First-principles data

transition-state theory on optB88-vdW//r2SCAN+rVV10 (no better than guessing on published processes) gives the initial uptake of tetrakis(ethylmethylamido)hafnium after the inhibitor (dimethylamino)trimethylsilane (100 Pa; a full layer wherever it stays) on bare copper(111) versus amorphous SiO₂, OH coverage 4.1 nm⁻² (precursor partial pressure 10 Pa) (remark: r2SCAN+rVV10 missed its lab check on sticking probabilities; first steps on ideal surfaces, not a film's selectivity; one patch of a glass that a learned potential made; the slab has a lower form; this approach missed its lab check on selectivity; uptake on Cu(111) may be too high; uptake on SiO2 may be too high) a log10[uptake rate on Cu(111) / uptake rate on SiO₂] at 150 °C of 22.5 and a log10[uptake rate on Cu(111) / uptake rate on SiO₂] at 250 °C of 20.4.